Calculated properties

| compound | system | method | intrinsic atomic orbital charge on Sn [e] | intrinsic atomic orbital charge on the SO4 ligand [e] | intrinsic atomic orbital charge on the hydroxide ligand [e] | mean intrinsic atomic orbital charge per water ligand [e] | intrinsic atomic orbital charge on the most positive H [e] |
|---|---|---|---|---|---|---|---|
| [Sn(SO4)(OH)(H2O)2]- in aqueous media | distorted seesaw, singlet, ligand bound by 1 sulfuryl O; ligand, in any protonation state: sulfate | ωB97M-V/SMD//B3LYP-D4 with no outer waters | 1.11 | -1.59 | -0.63 | 0.06 | 0.417 |